r²SCAN run on Sn2Au2Ca in C2/m finished: mean distance from Au to its 6 nearest neighbours = 2.810 Å